Simulation summary

* HgAg2GeTe4 (I-4): r2SCAN+rVV10 theoretical density 6.55 g/cm³, decomposition energy (negative if stable) 7 meV atom⁻¹, E_coh per atom 2.73 eV atom⁻¹